Relaxed structures from a DFT study of interstitial O near the interface of monoclinic ZrO2(001) on amorphous SiO2

They can include metastable forms and reference structures, such as a clean host or a free molecule. Learned potentials proposed many of the starting structures, and made any amorphous part.

A periodic cell (O179Si39Zr50, charge +2), relaxed in r2SCAN:
268
Lattice="11.5549 0 0 0.1303 11.6515 0 0 0 26.6745" pbc="T T T"
O 10.57 1.79 0.132
O 0.426 4.075 0.118
O 2.883 8.678 0.117
O 7.985 8.875 0.097
O 3.439 11.383 0.056
O 1.145 6.784 0.203
O 6.248 4.138 0.311
O 2.784 2.243 0.534
O 9.697 5.374 0.536
O 0.588 9.361 0.514
O 7.495 0.195 0.67
Zr 5.717 11.443 0.655
O 5.455 6.989 0.845
Zr 3.515 6.801 1.019
Zr 10.066 9.06 0.971
Zr 0.781 2.224 1.252
Zr 7.841 4.497 1.253
Zr 9.182 0.752 1.414
Zr 4.763 3.195 1.351
Zr 0.118 5.62 1.596
Zr 2.417 10.16 1.554
Zr 6.86 8.014 1.66
O 1.178 0.278 1.803
O 8.376 2.679 1.841
O 3.62 4.875 1.762
O 5.883 9.758 1.899
O 10.732 7.411 2.048
O 5.506 1.459 2.382
O 10.202 10.758 2.442
O 7.804 6.196 2.495
O 0.911 3.794 2.584
O 3.307 8.422 2.612
O 8.673 8.716 2.734
O 10.901 1.738 2.78
O 6.339 4.036 2.843
O 1.734 6.315 2.823
O 3.897 11.042 2.788
O 8.194 0.543 3.33
O 3.556 2.848 3.267
O 10.391 5.141 3.254
O 1.26 9.793 3.332
O 5.947 7.632 3.547
Zr 7.184 2.293 3.698
Zr 2.641 4.619 3.72
Zr 9.56 7.017 3.728
Zr 0.337 11.626 3.688
Zr 4.876 9.4 3.768
Zr 4.003 1.041 4.029
Zr 8.736 10.365 4.107
Zr 10.937 3.362 4.168
Zr 6.369 5.716 4.17
Zr 1.786 7.976 4.163
O 1.95 0.768 4.45
O 8.921 3.042 4.548
O 4.356 5.426 4.495
O 6.708 10.11 4.489
O 11.32 7.588 4.624
O 5.892 1.298 5.073
O 10.629 10.601 5.104
O 1.301 3.627 5.152
O 8.272 5.957 5.159
O 3.667 8.286 5.212
O 11.236 1.451 5.381
O 6.647 3.781 5.42
O 9.015 8.429 5.406
O 4.399 10.768 5.401
O 2.078 6.083 5.456
O 3.616 2.022 5.976
O 10.57 4.418 6.006
O 1.387 8.983 6.05
O 8.348 11.375 5.981
O 6.002 6.607 6.115
Zr 1.604 1.716 6.319
Zr 6.334 11.037 6.325
Zr 8.537 4.077 6.371
Zr 3.966 6.387 6.397
Zr 10.93 8.67 6.383
Zr 9.978 0.407 6.732
Zr 5.363 2.744 6.731
Zr 0.766 5.073 6.803
Zr 7.755 7.39 6.805
Zr 3.152 9.706 6.799
O 6.747 9.166 7.139
O 2.124 11.471 7.092
O 9.064 2.259 7.194
O 4.374 4.534 7.173
O 11.419 6.886 7.307
O 6.26 1.047 7.712
O 10.978 10.356 7.724
O 1.66 3.374 7.774
O 8.633 5.7 7.831
O 4.028 7.99 7.838
O 0.108 1.292 8.007
O 7.074 3.65 8.039
O 4.826 10.593 7.997
O 2.463 5.949 8.098
O 9.439 8.255 8.068
O 8.903 0.102 8.57
O 4.358 2.456 8.634
O 11.241 4.732 8.723
O 6.714 7.096 8.778
O 2.111 9.378 8.791
Zr 1.104 11.201 8.944
Zr 7.983 1.898 8.95
Zr 3.344 4.19 8.999
Zr 5.722 8.876 8.992
Zr 10.321 6.564 9.111
Zr 4.754 0.59 9.328
Zr 0.158 2.887 9.417
Zr 9.467 9.933 9.36
Zr 7.162 5.241 9.459
Zr 2.496 7.505 9.464
O 2.729 0.34 9.658
O 7.47 9.676 9.727
O 5.108 4.956 9.914
O 9.718 2.435 9.982
O 0.501 7.221 10.03
O 6.651 0.865 10.329
O 11.364 10.179 10.317
O 2.062 3.113 10.369
O 9.018 5.454 10.485
O 4.388 7.823 10.527
O 0.473 0.973 10.611
O 7.391 3.337 10.595
O 5.232 10.311 10.58
O 2.784 5.601 10.705
O 9.666 8.043 10.773
O 4.366 1.543 11.204
O 9.062 11.089 11.175
O 11.374 3.808 11.389
Zr 2.349 1.156 11.588
O 6.727 6.132 11.605
O 2.104 8.553 11.614
Zr 7.171 10.611 11.626
Zr 9.291 3.685 11.675
Zr 4.745 5.944 11.685
Zr 11.426 8.488 11.77
Zr 10.679 0.103 11.936
Zr 6.186 2.245 11.857
Zr 1.626 4.483 12.048
Zr 4.122 9.527 12.081
O 2.914 10.99 12.156
Zr 8.4 7.109 12.403
O 7.436 8.819 12.356
O 4.974 3.869 12.567
O 1.669 7.511 12.562
O 10.964 10.044 12.84
O 7.274 0.738 12.975
O 9.708 1.713 12.963
O 2.567 2.856 12.991
O 7.676 3.154 13.126
O 9.549 5.018 13.143
O 0.765 0.66 13.224
O 10.528 7.277 13.227
O 4.192 7.798 13.241
O 5.528 10.682 13.156
O 3.213 5.55 13.276
O 0.638 5.334 13.522
Si 4.036 3.085 13.669
Si 2.854 7.043 13.749
O 4.797 1.603 13.76
Si 8.289 1.785 13.771
Si 10.716 5.793 13.963
Si 5.109 0.071 14.376
O 8.183 7 14.372
O 1.582 9.932 14.354
Si 0.876 11.424 14.575
O 3.976 3.699 15.113
O 3.982 11.068 15.105
O 2.258 7.5 15.163
O 10.935 11.213 15.196
O 8.205 1.759 15.386
O 9.124 9.243 15.45
O 6.198 0.254 15.522
O 10.623 5.493 15.544
Si 1.603 8.926 15.644
Si 8.378 7.816 15.745
O 1.625 0.446 15.774
O 11.623 8.808 16.094
Si 10.434 9.934 16.082
O 6.901 8.108 16.296
Si 6.912 1.433 16.371
Si 2.989 11.216 16.373
O 5.979 2.761 16.531
Si 4.613 3.653 16.6
O 2.499 9.703 16.756
O 9.212 7.044 16.927
O 4.833 5.198 16.988
Si 10.432 5.984 17.092
O 3.473 2.989 17.517
O 3.544 0.343 17.589
O 0.278 6.645 17.564
O 10.151 10.428 17.572
O 4.754 7.811 17.668
Si 6.261 8.441 17.728
O 7.235 0.833 17.826
O 6.412 10.022 17.965
Si 4.323 6.293 18.086
O 10.145 4.843 18.245
O 2.742 6.173 18.293
Si 3.103 1.693 18.4
O 1.531 1.598 18.701
Si 1.262 6.498 18.843
Si 7.073 11.218 18.839
O 7.054 7.683 18.927
Si 10.093 10.732 19.154
O 5.137 5.923 19.43
O 10.786 0.432 19.456
O 8.508 10.854 19.514
O 4.005 1.79 19.715
Si 10.847 4.468 19.705
O 1.297 7.873 19.66
O 0.682 5.306 19.768
Si 0.384 1.491 19.851
O 11.193 2.912 19.894
Si 6.479 6.614 19.986
O 10.814 9.539 19.981
O 5.955 11.519 19.962
O 7.578 5.506 20.314
Si 0.71 9.067 20.548
O 1.799 10.278 20.501
Si 4.809 0.847 20.749
O 9.927 4.839 20.99
O 1.139 1.052 21.24
O 6.126 7.438 21.394
O 3.643 0.073 21.604
O 5.803 1.808 21.572
Si 8.446 5.014 21.591
Si 2.171 11.39 21.638
O 4.751 7.098 21.789
O 5.354 4.378 21.914
O 0.554 8.604 22.097
O 7.804 3.607 22.154
Si 6.266 3.111 22.377
Si 4.936 5.734 22.694
O 8.39 6.168 22.748
O 1.693 10.745 23.077
O 3.486 5.522 23.287
Si 0.756 9.439 23.467
O 6 2.657 23.925
O 6.02 5.928 23.874
Si 7.452 6.641 24
O 10.867 9.874 24.035
O 7.214 8.212 24.275
O 10.189 0.666 24.402
O 11.204 2.987 24.514
O 3.545 1.454 24.649
O 1.701 4.525 24.602
O 1.36 8.5 24.646
O 8.352 10.474 24.562
Si 3.19 5.068 24.798
O 10.792 5.532 24.831
Si 9.882 10.824 24.865
Si 4.83 2.431 24.992
Si 0.248 4.334 25.176
Si 11.145 1.588 25.273
O 4.149 3.859 25.33
O 8.195 6.066 25.34
Si 7.348 9.447 25.322
O 1.113 1.078 25.703
O 3.424 6.252 25.813
Si 9.736 6.257 25.818
O 6.006 10.227 25.758
Si 2.744 1.073 26.016
O 10.199 7.766 26.059
Si 1.385 8.27 26.24
O 5.303 1.768 26.41
O 10.035 10.821 26.491

A periodic cell (O179Si39Zr50, charge +2), relaxed in r2SCAN:
268
Lattice="11.5549 0 0 0.1303 11.6515 0 0 0 26.6745" pbc="T T T"
O 10.629 1.848 0.11
O 0.563 4.139 0.056
O 2.928 8.722 0.113
O 8.042 8.91 0.108
O 3.504 11.426 0.069
O 1.179 6.841 0.155
O 6.236 4.196 0.312
O 2.814 2.296 0.512
O 9.766 5.362 0.541
O 0.618 9.404 0.483
O 7.529 0.265 0.635
Zr 5.743 11.488 0.699
O 5.457 7.055 0.795
Zr 10.101 9.087 0.991
Zr 3.529 6.841 1.064
Zr 0.825 2.258 1.243
Zr 7.859 4.521 1.235
Zr 9.228 0.793 1.406
Zr 4.792 3.22 1.421
Zr 0.149 5.633 1.592
Zr 2.453 10.2 1.562
Zr 6.884 8.03 1.663
O 1.224 0.323 1.795
O 8.397 2.704 1.813
O 3.673 4.919 1.782
O 5.94 9.795 1.902
O 10.771 7.431 2.03
O 5.533 1.458 2.399
O 10.225 10.777 2.414
O 7.82 6.209 2.469
O 0.931 3.822 2.564
O 3.332 8.446 2.599
O 8.702 8.724 2.732
O 10.922 1.757 2.764
O 6.369 4.038 2.844
O 1.772 6.34 2.789
O 3.934 11.055 2.784
O 10.425 5.162 3.236
O 8.216 0.559 3.301
O 3.569 2.866 3.262
O 1.27 9.817 3.29
O 5.948 7.635 3.51
Zr 0.228 0.006 3.693
Zr 7.214 2.303 3.723
Zr 2.658 4.647 3.738
Zr 9.587 7.031 3.739
Zr 4.905 9.423 3.781
Zr 4.021 1.058 4.055
Zr 8.753 10.386 4.111
Zr 10.956 3.382 4.177
Zr 6.388 5.727 4.186
Zr 1.799 8.007 4.159
O 1.97 0.771 4.448
O 8.945 3.049 4.541
O 4.377 5.422 4.504
O 6.732 10.1 4.497
O 11.34 7.596 4.607
O 5.914 1.323 5.075
O 1.318 3.656 5.137
O 8.29 5.976 5.144
O 10.637 10.635 5.077
O 3.681 8.315 5.195
O 11.257 1.473 5.377
O 6.674 3.801 5.425
O 2.096 6.113 5.437
O 9.045 8.446 5.407
O 4.432 10.802 5.391
O 3.627 2.061 5.95
O 10.582 4.433 5.99
O 1.385 9.045 5.974
O 8.355 11.407 5.955
O 6.01 6.645 6.089
Zr 1.614 1.738 6.337
Zr 6.35 11.042 6.349
Zr 8.555 4.08 6.395
Zr 3.971 6.398 6.417
Zr 10.945 8.678 6.396
Zr 9.985 0.415 6.742
Zr 5.371 2.76 6.751
Zr 0.779 5.095 6.819
Zr 7.767 7.399 6.82
Zr 3.151 9.729 6.789
O 2.169 11.525 7.101
O 9.072 2.262 7.201
O 4.409 4.559 7.186
O 6.786 9.19 7.157
O 11.425 6.904 7.294
O 6.254 1.052 7.709
O 10.965 10.362 7.695
O 1.658 3.381 7.764
O 8.635 5.698 7.82
O 4.026 8.013 7.819
O 0.108 1.29 8.008
O 7.081 3.64 8.049
O 4.831 10.587 7.996
O 2.469 5.951 8.085
O 9.437 8.248 8.083
O 8.878 0.076 8.563
O 4.308 2.439 8.604
O 2.022 9.364 8.605
O 11.224 4.729 8.688
O 6.71 7.082 8.748
Zr 1.087 11.203 8.946
Zr 7.979 1.882 8.969
Zr 3.347 4.221 9.019
Zr 5.715 8.866 9.01
Zr 10.307 6.561 9.136
Zr 4.728 0.591 9.34
Zr 0.145 2.906 9.43
Zr 9.441 9.911 9.399
Zr 7.157 5.239 9.481
Zr 2.496 7.577 9.485
O 2.717 0.236 9.733
O 7.449 9.604 9.795
O 5.131 4.934 9.915
O 9.714 2.42 9.985
O 0.515 7.156 9.992
O 6.627 0.837 10.316
O 11.334 10.188 10.275
O 2.031 3.167 10.372
O 9.018 5.421 10.482
O 4.416 7.792 10.471
O 0.456 0.981 10.616
O 7.393 3.31 10.604
O 5.189 10.294 10.597
O 2.829 5.615 10.686
O 9.728 7.99 10.797
O 4.34 1.582 11.165
O 2.094 8.868 11.225
O 9.018 11.057 11.194
O 11.344 3.877 11.367
Zr 2.314 1.19 11.613
O 6.743 6.159 11.612
Zr 9.274 3.659 11.693
Zr 4.747 5.946 11.699
Zr 7.108 10.56 11.686
Zr 11.593 8.382 11.77
Zr 10.661 0.031 11.914
Zr 6.175 2.208 11.853
Zr 3.921 9.511 11.995
Zr 1.596 4.586 12.054
O 7.533 8.828 12.449
O 3.017 11.171 12.394
O 4.998 3.842 12.518
Zr 8.446 7.101 12.464
O 1.494 7.063 12.626
O 11.024 9.961 12.779
O 9.681 1.67 12.948
O 7.245 0.69 12.969
O 2.549 2.893 12.957
O 7.652 3.106 13.138
O 4.056 7.767 13.124
O 0.705 0.633 13.22
O 9.474 4.986 13.192
O 5.45 10.598 13.19
O 3.269 5.461 13.301
O 10.544 7.185 13.258
Si 4.032 3.083 13.609
O 4.759 1.569 13.732
O 0.554 5.052 13.691
Si 2.749 6.951 13.679
Si 8.268 1.731 13.765
Si 10.673 5.712 14.024
O 1.592 9.877 14.324
Si 5.028 0.024 14.368
O 8.154 7.014 14.46
Si 0.823 11.345 14.532
O 4.064 3.696 15.05
O 2.285 7.444 15.147
O 10.862 11.091 15.099
O 3.942 11.138 15.254
O 8.175 1.698 15.386
O 6.19 0.163 15.462
O 10.525 5.461 15.613
Si 1.578 8.839 15.595
O 9.005 9.217 15.656
O 1.494 0.365 15.788
Si 8.295 7.756 15.881
O 11.572 8.681 15.963
Si 10.428 9.848 16.061
Si 6.886 1.309 16.35
Si 2.854 11.164 16.434
O 6.835 7.929 16.527
O 5.905 2.591 16.591
Si 4.571 3.522 16.559
O 2.403 9.629 16.759
O 4.81 5.03 17.047
O 9.134 6.982 17.056
Si 10.352 5.928 17.16
O 3.283 2.865 17.287
O 10.411 10.42 17.553
O 0.166 6.63 17.662
O 4.596 7.65 17.702
O 3.195 0.286 17.772
O 7.245 0.658 17.786
Si 6.071 8.327 17.879
O 6.198 9.933 18.001
Si 4.205 6.115 18.088
Si 2.671 1.749 18.248
O 2.618 5.96 18.219
O 10.079 4.754 18.283
O 1.093 1.718 18.516
Si 7.08 11.045 18.786
Si 1.209 6.384 18.869
Si 10.121 10.593 19.119
O 6.652 7.724 19.283
O 8.512 10.521 19.337
O 4.929 5.735 19.477
O 10.58 0.369 19.584
O 4.629 1.854 19.579
O 1.385 7.737 19.719
Si 0.165 1.472 19.846
O 3.238 2.143 19.77
Si 10.748 4.432 19.761
O 0.628 5.189 19.796
O 10.896 9.432 19.943
O 10.964 2.868 20.079
O 6.162 11.423 20.07
Si 6.164 6.48 20.193
O 7.406 5.486 20.418
O 1.876 10.207 20.428
Si 0.791 8.988 20.523
Si 5.036 0.777 20.814
O 9.848 4.961 21
O 1.118 0.994 21.093
O 3.681 0.127 21.44
Si 2.209 11.385 21.505
Si 8.383 5.067 21.636
O 5.562 6.872 21.657
O 5.955 1.672 21.773
O 5.306 4.215 22.119
O 0.622 8.608 22.093
O 7.842 3.634 22.245
Si 6.353 3.042 22.524
Si 5.114 5.724 22.707
O 8.345 6.232 22.788
O 1.772 10.781 22.977
O 3.614 5.852 23.233
Si 0.832 9.494 23.425
O 6.067 5.859 24.012
O 10.952 9.944 24.008
O 6.165 2.596 24.077
Si 7.459 6.649 24.091
O 7.19 8.221 24.333
O 10.224 0.716 24.403
O 1.723 4.712 24.419
O 11.348 3.006 24.479
O 8.418 10.457 24.538
O 1.444 8.58 24.62
O 3.619 1.476 24.661
Si 3.228 5.194 24.662
O 10.802 5.531 24.811
Si 9.938 10.859 24.846
Si 4.875 2.488 25.018
O 4.16 3.934 25.098
Si 0.338 4.388 25.119
Si 11.216 1.621 25.257
Si 7.392 9.483 25.341
O 8.232 6.088 25.413
O 1.169 1.067 25.686
O 3.393 6.254 25.836
Si 9.791 6.26 25.835
O 6.069 10.292 25.774
Si 2.797 1.104 26.018
O 10.243 7.778 26.055
Si 1.441 8.335 26.21
O 5.292 1.859 26.471
O 10.073 10.851 26.476

A periodic cell (O179Si39Zr50, charge +2), relaxed in r2SCAN:
268
Lattice="11.5549 0 0 0.1303 11.6515 0 0 0 26.6745" pbc="T T T"
O 10.629 1.849 0.11
O 0.563 4.139 0.056
O 2.928 8.722 0.113
O 8.042 8.91 0.108
O 3.504 11.426 0.069
O 1.179 6.842 0.155
O 6.236 4.196 0.312
O 2.814 2.297 0.512
O 9.766 5.363 0.541
O 0.619 9.404 0.483
O 7.529 0.265 0.635
Zr 5.743 11.488 0.699
O 5.456 7.056 0.794
Zr 10.101 9.087 0.991
Zr 3.529 6.842 1.065
Zr 0.825 2.258 1.243
Zr 7.859 4.522 1.235
Zr 9.228 0.793 1.406
Zr 4.793 3.22 1.422
Zr 0.149 5.633 1.592
Zr 2.453 10.201 1.562
Zr 6.884 8.03 1.662
O 1.224 0.324 1.795
O 8.398 2.704 1.814
O 3.673 4.919 1.782
O 5.94 9.795 1.902
O 10.771 7.432 2.03
O 5.533 1.459 2.399
O 10.225 10.777 2.414
O 7.82 6.209 2.469
O 0.931 3.822 2.564
O 3.332 8.447 2.599
O 8.702 8.724 2.732
O 10.923 1.758 2.764
O 6.369 4.038 2.844
O 1.772 6.34 2.789
O 3.934 11.056 2.784
O 10.425 5.162 3.236
O 8.215 0.559 3.301
O 3.57 2.866 3.262
O 1.27 9.817 3.29
O 5.948 7.635 3.509
Zr 0.228 0.006 3.693
Zr 7.214 2.304 3.723
Zr 2.658 4.647 3.738
Zr 9.587 7.031 3.739
Zr 4.906 9.424 3.781
Zr 4.021 1.058 4.055
Zr 8.753 10.386 4.111
Zr 10.956 3.382 4.177
Zr 6.388 5.727 4.186
Zr 1.799 8.008 4.159
O 1.97 0.771 4.448
O 8.945 3.049 4.541
O 4.377 5.422 4.504
O 6.732 10.1 4.497
O 11.34 7.596 4.607
O 5.914 1.323 5.075
O 1.318 3.657 5.137
O 8.29 5.976 5.144
O 10.637 10.635 5.077
O 3.681 8.315 5.195
O 11.257 1.473 5.377
O 6.674 3.801 5.425
O 2.096 6.113 5.437
O 9.045 8.446 5.407
O 4.432 10.802 5.391
O 3.627 2.062 5.95
O 10.582 4.433 5.99
O 1.385 9.046 5.974
O 8.355 11.408 5.955
O 6.01 6.645 6.089
Zr 1.614 1.738 6.337
Zr 6.351 11.042 6.349
Zr 8.555 4.081 6.395
Zr 3.971 6.398 6.417
Zr 10.945 8.678 6.396
Zr 9.985 0.415 6.742
Zr 5.371 2.76 6.751
Zr 0.779 5.095 6.819
Zr 7.767 7.399 6.82
Zr 3.151 9.729 6.789
O 2.169 11.526 7.101
O 9.073 2.262 7.202
O 4.409 4.559 7.186
O 6.786 9.19 7.157
O 11.425 6.904 7.294
O 6.254 1.053 7.71
O 10.965 10.362 7.695
O 1.658 3.381 7.764
O 8.635 5.699 7.82
O 4.026 8.013 7.819
O 0.108 1.29 8.008
O 7.082 3.64 8.049
O 4.831 10.587 7.996
O 2.469 5.951 8.085
O 9.437 8.248 8.084
O 8.878 0.076 8.563
O 4.307 2.439 8.604
O 2.022 9.364 8.604
O 11.224 4.729 8.688
O 6.71 7.082 8.748
Zr 1.087 11.203 8.946
Zr 7.979 1.882 8.969
Zr 3.347 4.221 9.019
Zr 5.715 8.866 9.01
Zr 10.306 6.561 9.136
Zr 4.728 0.591 9.34
Zr 0.145 2.906 9.43
Zr 9.441 9.911 9.399
Zr 7.157 5.239 9.481
Zr 2.496 7.577 9.485
O 2.718 0.236 9.733
O 7.449 9.604 9.795
O 5.131 4.934 9.915
O 9.714 2.42 9.986
O 0.515 7.156 9.992
O 6.627 0.837 10.316
O 11.334 10.189 10.275
O 2.031 3.167 10.372
O 9.018 5.421 10.482
O 4.415 7.792 10.471
O 0.457 0.981 10.616
O 7.393 3.31 10.604
O 5.188 10.294 10.597
O 2.829 5.615 10.685
O 9.728 7.99 10.797
O 4.34 1.582 11.165
O 2.093 8.868 11.224
O 9.018 11.057 11.195
O 11.344 3.877 11.367
Zr 2.315 1.19 11.613
O 6.743 6.16 11.612
Zr 9.274 3.659 11.693
Zr 4.747 5.946 11.699
Zr 7.107 10.56 11.686
Zr 11.593 8.382 11.771
Zr 10.661 0.032 11.914
Zr 6.175 2.208 11.854
Zr 3.92 9.511 11.995
Zr 1.596 4.586 12.055
O 7.533 8.829 12.45
O 3.017 11.171 12.394
O 4.998 3.842 12.518
Zr 8.445 7.101 12.464
O 1.493 7.063 12.626
O 11.026 9.962 12.779
O 9.681 1.671 12.948
O 7.245 0.69 12.969
O 2.549 2.893 12.957
O 7.652 3.106 13.139
O 4.055 7.767 13.124
O 0.704 0.633 13.22
O 9.473 4.986 13.192
O 5.449 10.598 13.19
O 3.269 5.461 13.301
O 10.543 7.185 13.258
Si 4.033 3.083 13.61
O 4.759 1.569 13.733
O 0.553 5.051 13.691
Si 2.748 6.951 13.679
Si 8.268 1.731 13.765
Si 10.672 5.712 14.024
O 1.591 9.877 14.324
Si 5.028 0.024 14.369
O 8.152 7.014 14.46
Si 0.822 11.346 14.531
O 4.066 3.698 15.05
O 2.285 7.444 15.146
O 10.862 11.091 15.098
O 3.942 11.138 15.254
O 8.175 1.699 15.387
O 6.19 0.163 15.462
O 10.524 5.461 15.613
Si 1.578 8.839 15.594
O 9.004 9.216 15.656
O 1.493 0.365 15.788
Si 8.293 7.756 15.881
O 11.572 8.681 15.962
Si 10.427 9.848 16.06
Si 6.885 1.309 16.351
Si 2.853 11.164 16.434
O 6.834 7.93 16.527
O 5.904 2.591 16.591
Si 4.571 3.522 16.559
O 2.403 9.629 16.759
O 4.81 5.029 17.049
O 9.132 6.981 17.056
Si 10.351 5.928 17.16
O 3.282 2.864 17.286
O 10.41 10.419 17.552
O 0.164 6.63 17.662
O 4.595 7.65 17.702
O 3.193 0.285 17.773
O 7.244 0.658 17.787
Si 6.07 8.327 17.879
O 6.197 9.933 18.002
Si 4.203 6.115 18.089
Si 2.671 1.749 18.248
O 2.616 5.96 18.218
O 10.078 4.754 18.283
O 1.093 1.719 18.515
Si 7.08 11.045 18.786
Si 1.208 6.384 18.869
Si 10.121 10.592 19.118
O 6.651 7.724 19.283
O 8.512 10.52 19.336
O 4.927 5.736 19.478
O 10.58 0.369 19.584
O 4.629 1.853 19.577
O 1.384 7.736 19.719
Si 0.164 1.472 19.845
O 3.238 2.143 19.77
Si 10.747 4.432 19.761
O 0.627 5.189 19.795
O 10.895 9.432 19.943
O 10.963 2.867 20.079
O 6.163 11.423 20.071
Si 6.163 6.48 20.194
O 7.404 5.486 20.418
O 1.876 10.207 20.427
Si 0.791 8.988 20.523
Si 5.035 0.777 20.814
O 9.847 4.961 20.999
O 1.118 0.994 21.092
O 3.681 0.127 21.44
Si 2.208 11.385 21.505
Si 8.382 5.067 21.636
O 5.561 6.873 21.658
O 5.952 1.673 21.773
O 5.305 4.216 22.12
O 0.622 8.608 22.093
O 7.841 3.634 22.244
Si 6.353 3.043 22.524
Si 5.113 5.726 22.707
O 8.345 6.233 22.787
O 1.771 10.781 22.977
O 3.613 5.853 23.234
Si 0.831 9.494 23.425
O 6.067 5.861 24.013
O 10.951 9.944 24.008
O 6.165 2.596 24.078
Si 7.459 6.65 24.09
O 7.19 8.222 24.332
O 10.224 0.716 24.403
O 1.723 4.71 24.419
O 11.346 3.006 24.48
O 8.418 10.459 24.538
O 1.444 8.581 24.62
O 3.619 1.477 24.662
Si 3.228 5.194 24.663
O 10.803 5.532 24.811
Si 9.938 10.86 24.846
Si 4.876 2.489 25.018
O 4.161 3.935 25.099
Si 0.338 4.388 25.119
Si 11.216 1.622 25.257
Si 7.392 9.483 25.341
O 8.233 6.088 25.412
O 1.169 1.069 25.686
O 3.391 6.254 25.836
Si 9.791 6.261 25.835
O 6.069 10.293 25.774
Si 2.797 1.105 26.018
O 10.244 7.778 26.055
Si 1.441 8.335 26.21
O 5.292 1.86 26.472
O 10.073 10.851 26.476
